Computed values

gas-phase dissociative electron attachment e⁻ + SiEtCl2 → SiCl2 + C2H5⁻
functional: r²SCAN-D4//ωB97X-D3(BJ)
remark: not checked against measurements
thermochemical threshold energy at 0 K: 2.39 eV

the gas-phase dissociative ionization e⁻ + BH2(NEt2) → BH2 + NEt2⁺ (rearranged) + 2 e⁻
functional: B2GP-PLYP-D3(BJ)//ωB97X-D3(BJ)
remark: not checked against measurements
thermochemical threshold energy at 0 K: 10.61 eV

gas-phase dissociative electron attachment e⁻ + MoMeCl4 → MoMeCl3⁻ + Cl
functional: ωB97M-V//ωB97X-D3(BJ)
remark: not checked against measurements
thermochemical threshold energy at 0 K: -0.44 eV

gas-phase reaction e + NiCl2 → NiCl + Cl⁺ + 2e
functional: PBE0-D3(BJ)//ωB97X-D3(BJ)
remark: not checked against measurements
thermochemical threshold energy at 0 K: 16.88 eV

the gas-phase dissociative electron attachment e⁻ + SiMeBr → SiBr + CH3⁻
functional: B2GP-PLYP-D3(BJ)//ωB97X-D3(BJ)
remark: not checked against measurements
thermochemical threshold energy at 0 K: 3.05 eV

H atom loss on electron ionization of gaseous TiH3(SH) leaving a rearranged TiH2(SH)⁺ cation and 2 free electrons
functional: ωB97M-V//ωB97X-D3(BJ)
remark: not checked against measurements; unsure, as CCSD(T) disagrees
thermochemical threshold energy at 0 K: 9.37 eV

gas-phase reaction e + TaH5 → TaH4 + H⁺ + 2e
functional: PBE0-D3(BJ)//ωB97X-D3(BJ)
remark: not checked against measurements
thermochemical threshold energy at 0 K: 16.23 eV

reaction FeBr(CO)3(g) + e⁻ → FeBr(CO)2⁻(g) + CO⁺(g) + e⁻
functional: ωB97M-V//ωB97X-D3(BJ)
remark: not checked against measurements; the double hybrid and the other functionals disagree; a ground state's spin is unsure; spin-contaminated
thermochemical threshold energy at 0 K: 12.90 eV

EI fragmentation MnO(OH)2 + e⁻ → [OH]⁺ + MnO(OH) + 2e⁻ (gas phase)
functional: ωB97M-V//ωB97X-D3(BJ)
remark: not checked against measurements; spin-contaminated
thermochemical threshold energy at 0 K: 16.09 eV

O2CH-loss channel giving rearranged [Ga(O2CH)]⁻ in gas-phase DEA to Ga(O2CH)2
functional: B2GP-PLYP-D3(BJ)//ωB97X-D3(BJ)
remark: not checked against measurements
thermochemical threshold energy at 0 K: 2.43 eV

the gas-phase dissociative electron attachment e⁻ + HBr → Br⁻ + H
functional: PBE0-D3(BJ)//ωB97X-D3(BJ)
remark: not checked against measurements
thermochemical threshold energy at 0 K: 0.36 eV

gas-phase dissociative electron attachment e⁻ + Mo(NtBu)Br2 → MoBr2 + NtBu⁻
functional: r²SCAN-D4//ωB97X-D3(BJ)
remark: not checked against measurements
thermochemical threshold energy at 0 K: 4.57 eV